- amorphous InGaZnO4 cooled from the melt at 3 K/ps, H atom (neighbours Zn at 1.73 Å (which has 3 O), In at 1.80 Å (4 O); nearest O at 2.49 and 2.54 Å) at interstitial H (charge -1; as H on metal; nearest metals Zn at 1.7 Å, In at 1.8 Å, In at 2.8 Å, Ga at 3.3 Å and Zn at 3.5 Å): DFT-r2SCAN (remark: such values missed their lab check, which had only other elements; a learned potential made the glass; usually not the lowest form at this charge) NQCC C_Q for ²H 0.059 MHz, EFG tensor asymmetry 0.52
- isolated C⁰–Mn⁰ atom pair, lowest electronic state found, the interaction energy over the bare nuclei's repulsion: scalar-relativistic r2SCAN (remark: not checked against measurements) screening function at an interatomic distance of 0.1 Å 0.498, screening function at an interatomic distance of 0.125 Å 0.435, screening function at an interatomic distance of 0.15 Å 0.382, screening function at an interatomic distance of 0.2 Å 0.294, screening function at an interatomic distance of 0.25 Å 0.227, screening function at an interatomic distance of 0.3 Å 0.178
- tetragonal (P42/nmc) ZrO2 with Ba on 6.25% of the cation sites and compensating vacancies on 3.12% of the O sites, clamped to the polar phase's (001) plane at -2% biaxial strain, in its own lowest orientation, one quasi-random Zr30Ba2O62 cell: DFT (LDA) (remark: not checked against measurements; the tetragonal cell is distorted, and is tetragonal only on average) tr(ε∞)/3 5.49
- the Mo adatom on bcc Mo(321), in a larger cell of 144 sites, ideal cut: DFT-PBEsol (remark: not checked against measurements) energy of formation, E_f, measured from the bulk 0.51 eV
- electron ionization of gaseous SnH3(SiH3) with neutral loss of SnH3 to leave SiH3⁺ and 2 free electrons: B2GP-PLYP-D3(BJ)//ωB97X-D3(BJ) (remark: not checked against measurements) thermodynamic threshold (T = 0 K) 10.87 eV
- amorphous Al2O3 with 7.2 OH per nm², reaction HfCp2Cl2 → Hf(C5H5)2Cl* + Cl* (HfCp2Cl2 = dichlorobis(cyclopentadienyl)hafnium), 1.11 nm² cell: r2SCAN+rVV10 (remark: one patch of a glass that a learned potential made; the slab has a lower form) Bader charge of the reacting Al atom at the transition state 2.58 e, Bader charge of the reacting O atom at the transition state -1.41 e, Bader charge of the reacting Hf atom at the transition state 2.32 e, Bader charge of the reacting Cl atom at the transition state -0.75 e
- fragmentation Ta(NH2)(HI)(a) → Ta(NH2)(a) + HI(a) on (10-11)-oriented ε-TaN with nitrogen termination: RPBE//rev-vdW-DF2 barrier height from the adsorbed reactant to the transition state 0.25 eV
- clean Ru(0001), chlorotrimethylsilane adsorbed, 1.01 nm² cell: r2SCAN+rVV10 adsorption energy of the intact molecule, negative when bound -0.87 eV